Neutral cadmium on the mercury site (Cd_Hg) (site 2 of 2) in Zn3Hg2Cd2Te7 (No. 8) (42-atom cell, chemical potentials of the pure elements) was studied in DFT (r2SCAN), where its defect formation energy equals -0.75 eV.

Within DFT-PBEsol, a neutral interstitial oxygen atom (O_i) in Nb2PtSe6 (No. 12) (27-atom cell, chemical potentials of the pure elements) (remark: doubtful: it includes the strain energy of another functional's geometry) is found to have a defect formation energy of -0.47 eV.

A neutral native hafnium interstitial (Hf_i) in Hf2SrN3 (No. 71) (30-atom cell, chemical potentials of the pure elements) was studied in hybrid DFT (HSE06) (remark: doubtful: it includes the strain energy of another functional's geometry), where its defect formation energy equals 6.16 eV.

A neutral missing copper atom (v_Cu) (site 3 of 3) in Cu3NiPd4 (No. 123) (32-atom cell, chemical potentials of the pure elements) was studied in DFT (r2SCAN), where its defect formation energy equals 1.18 eV.

Neutral phosphorus on the ruthenium site (P_Ru) in Ru2YbP2 (No. 139) (25-atom cell, chemical potentials of the pure elements) was studied in MACE-MPA-0 (machine-learned potential), where its defect formation energy equals 2.77 eV.

Within r2SCAN+SOC, neutral calcium on the lanthanum site (Ca_La) in Sn2Pt4LaCa (No. 187) (32-atom cell, chemical potentials of the pure elements) (remark: doubtful: it includes the strain energy of another functional's geometry) is found to have a defect formation energy of 0.84 eV.

Within r2SCAN+D3(BJ)-ATM, a neutral missing aluminum atom (v_Al) in AlBNP (No. 26) (64-atom cell, chemical potentials of the pure elements) (remark: doubtful: the cell isn't fully relaxed) is found to have a defect formation energy of 4.48 eV.

Within BEEF-vdW, a neutral missing sodium atom (v_Na) in Na2CsH2F (No. 71) (30-atom cell, chemical potentials of the pure elements) (remark: doubtful: it includes the strain energy of another functional's geometry) is found to have a defect formation energy of 2.76 eV.

Within PET-MAD-S 1.6+D3(BJ) (machine-learned potential), a neutral native lanthanum interstitial (La_i) in LaSAt (No. 166) (24-atom cell, chemical potentials of the pure elements) is found to have a defect formation energy of -1.52 eV.

Within DFT (r2SCAN), neutral zinc on the antimony site (Zn_Sb) in Zn3SbI3 (No. 6) (28-atom cell, chemical potentials of the pure elements) is found to have a defect formation energy of 2.45 eV.

Within r2SCAN+SOC, a neutral missing aluminum atom (Va_Al) in AlAuV4C2 (No. 187) (32-atom cell, chemical potentials of the pure elements) (remark: doubtful: it includes the strain energy of another functional's geometry) is found to have a defect formation energy of 3.11 eV.

Within r2SCAN+D3(BJ), neutral selenium on the sulfur site (Se_S) (site 2 of 4) in a sheet of Hf5S8Se2 (30-atom cell, chemical potentials of the pure elements) (remark: doubtful: it includes the strain energy of another functional's geometry) is found to have a defect formation energy of 0.53 eV.

Within hybrid DFT (HSE06), a neutral missing manganese atom (v_Mn) (4-fold site) in CdMn7O12 (No. 204) (40-atom cell, chemical potentials of the pure elements) (remark: doubtful: it includes the strain energy of another functional's geometry) is found to have a defect formation energy of 5.61 eV.

Within DFT-PBEsol, a neutral missing polonium atom (v_Po) (5-fold site) in Lu2CaPo4 (No. 10) (28-atom cell, chemical potentials of the pure elements) is found to have a defect formation energy of 3.31 eV.

A neutral native platinum interstitial (Pt_i) in PtY2N2 (No. 139) (25-atom cell, chemical potentials of the pure elements) was studied in BEEF-vdW (remark: doubtful: it includes the strain energy of another functional's geometry), where its defect formation energy equals 4.96 eV.

Within TPSS, a neutral missing silicon atom (v_Si) in RuTa2Si2 (No. 12) (30-atom cell, chemical potentials of the pure elements) (remark: doubtful: it includes the strain energy of another functional's geometry) is found to have a defect formation energy of 3.55 eV.

A neutral Se vacancy (site 3 of 3) in PdSe6Br2 (P-1) (27-atom cell, from the pure elements) was studied in r2SCAN+D3(BJ)-ATM, where its defect formation energy equals 0.76 eV.

Within TM, a neutral interstitial hydrogen atom (H_i) in Cd3MgO4 (No. 65) (32-atom cell, chemical potentials of the pure elements) is found to have a defect formation energy of 0.87 eV.

Within DFT (r2SCAN), a neutral Mn-on-Al antisite in YMn2Al2C (P4/mmm) (24-atom cell, from the pure elements) is found to have a defect formation energy of 1.16 eV.

A neutral missing zirconium atom (v_Zr) (15-fold site) in PdZr2Ge2 (No. 12) (30-atom cell, chemical potentials of the pure elements) was studied in rev-vdW-DF2 (remark: doubtful: it includes the strain energy of another functional's geometry), where its defect formation energy equals 3.31 eV.

Within r2SCAN+SOC, a neutral missing barium atom (v_Ba) in Pt6Ba2BSb (No. 166) (30-atom cell, chemical potentials of the pure elements) (remark: doubtful: it includes the strain energy of another functional's geometry) is found to have a defect formation energy of 3.76 eV.

Within r2SCAN-L, a neutral missing chromium atom (v_Cr) in 2H-chromium disulfide (No. 194) (24-atom simulation cell, Cr-rich chemical potentials) (remark: doubtful: it includes the strain energy of another functional's geometry) is found to have a defect formation energy of 4.91 eV.

Within PET-MAD-S 1.6 (machine-learned potential), a neutral missing gallium atom (v_Ga) (site 3 of 3) in AlGa3In4Se8 (No. 111) (32-atom cell, chemical potentials of the pure elements) is found to have a defect formation energy of 2.66 eV.

Within MACE-MPA-0 (machine-learned potential), a neutral Cs vacancy in Cs2TeI4 (I4/mmm) (28-atom cell, from the pure elements) is found to have a defect formation energy of 2.93 eV.

Within DFT-PBEsol, a neutral B vacancy (site 6 of 8) in Fe5Co3B8 (Pm) (32-atom cell, from the pure elements) is found to have a defect formation energy of 1.51 eV.

Within DFT (r2SCAN), a neutral missing tin atom (v_Sn) in SnAg4Ba2Ge3 (No. 115) (40-atom cell, chemical potentials of the pure elements) (remark: doubtful) is found to have a defect formation energy of 1.08 eV.

Within DFT (LDA), neutral niobium on the tantalum site (Nb_Ta) (site 2 of 2) in VNb3Ta2C3 (No. 156) (36-atom cell, chemical potentials of the pure elements) (remark: doubtful: it includes the strain energy of another functional's geometry) is found to have a defect formation energy of 0.15 eV.

A neutral Mg-on-Zr antisite (12-fold site) in MgZr6Bi2 (P31m) (27-atom cell, from the pure elements) was studied in DFT (LDA) (remark: doubtful: it includes the strain energy of another functional's geometry), where its defect formation energy equals 0.27 eV.

Within BEEF-vdW, neutral rhodium on the aluminum site (Rh_Al) (8-fold site) in Al4NiRh3 (No. 123) (32-atom cell, chemical potentials of the pure elements) is found to have a defect formation energy of 2.77 eV.

A neutral Ir-on-Y antisite in CaYIr4 (F-43m) (24-atom cell, from the pure elements) was studied in PET-OMat-S (machine-learned potential), where its defect formation energy equals 4.49 eV.

Neutral vanadium on the silver site in VAg3Se4 (No. 215) (32-atom cell, chemical potentials of the pure elements) was studied in PET-OMat-S (machine-learned potential), where its defect formation energy equals -0.80 eV.

Within MS-B86bl, a neutral N vacancy in Th2NAsO (P3m1) (30-atom cell, from the pure elements) (remark: doubtful: it includes the strain energy of another functional's geometry) is found to have a defect formation energy of 3.33 eV.